Computed values

* monoclinic Ga2O3, substitutional platinum on the gallium site, octahedrally coordinated Ga site, q = +1, without phonon-carrier scattering, orientation-averaged: r²SCAN + T-matrix and Boltzmann transport (remark: this method missed its lab check on dopants that give free carriers; the defect's scattering is probably a little low) defect concentration n_d that lowers κ_L by 10% at room temperature 8.5e+19 cm⁻³
* 3C-SiC in #216, substitutional lead on the carbon site, charge state q = 0: HSE06 (partly with r²SCAN force constants) + T-matrix and Boltzmann transport (remark: the same calculation in r2SCAN missed its lab check) defect concentration n_d that lowers κ_L by 10% at room temperature 1.9e+18 cm⁻³, defect concentration n_d that lowers κ_L by 50% at room temperature 3e+19 cm⁻³
* α-Al2O3 in #167, substitutional lanthanum on the aluminum site, charge q = 0, with off-site relaxation of La, avg. over directions: PBEsol (partly with r²SCAN force constants) + T-matrix and Boltzmann transport (remark: the same calculation in r2SCAN missed its lab check; may not be converged in the phonon mesh) defect concentration n_d that lowers κ_L by 10% at room temperature 1.6e+19 cm⁻³, defect concentration n_d that lowers κ_L by 50% at room temperature 2.7e+20 cm⁻³
* aluminum nitride (AlN), substitutional titanium on the aluminum site, charge q = 0, spin moment 1 μ_B, orientationally averaged: HSE06 (partly with r²SCAN force constants) + T-matrix and Boltzmann transport (remark: the same calculation in r2SCAN missed its lab check; leaves out scattering by the defect's spin or reorientation) defect concentration n_d that lowers κ_L by 10% at room temperature 6.5e+18 cm⁻³, defect concentration n_d that lowers κ_L by 50% at room temperature 1.2e+20 cm⁻³
* zinc blende GeSi, substitutional niobium on the germanium site, ordered approximant, q = -1 defect with 2 unpaired e⁻, free-carrier scattering not included: HSE06 (partly with r²SCAN force constants) + T-matrix and Boltzmann transport (remark: the same calculation in r2SCAN missed its lab check on dopants that give free carriers; leaves out scattering by the defect's spin or reorientation; from a small supercell, whose images affect the defect strongly; the real, disordered material conducts heat much less well) defect concentration n_d that lowers κ_L by 10% at room temperature 2.7e+18 cm⁻³, defect concentration n_d that lowers κ_L by 50% at room temperature 4.7e+19 cm⁻³
* cubic BN, substitutional phosphorus on the boron site, q = +1, 1 unpaired spin, without phonon-carrier scattering: HSE06 (partly with r²SCAN force constants) + T-matrix and Boltzmann transport (remark: the same calculation in r2SCAN missed its lab check on dopants that give free carriers; the defect's scattering is probably a little low; leaves out scattering by the defect's spin or reorientation) defect concentration n_d that lowers κ_L by 10% at room temperature 7.5e+18 cm⁻³, defect concentration n_d that lowers κ_L by 50% at room temperature 1.4e+20 cm⁻³
* diamond (C), platinum at a substitutional site, charge state +2, free-carrier scattering neglected: r²SCAN + T-matrix and Boltzmann transport (remark: this method missed its lab check on dopants that give free carriers) defect concentration n_d that lowers κ_L by 10% at room temperature 1.3e+18 cm⁻³, defect concentration n_d that lowers κ_L by 50% at room temperature 1.9e+19 cm⁻³
* c-BP, substitutional oxygen on the phosphorus site, charge state +1, free-carrier scattering neglected: HSE06 (partly with r²SCAN force constants) + T-matrix and Boltzmann transport (remark: the same calculation in r2SCAN missed its lab check on dopants that give free carriers) defect concentration n_d that lowers κ_L by 10% at room temperature 5e+18 cm⁻³, defect concentration n_d that lowers κ_L by 50% at room temperature 6.6e+19 cm⁻³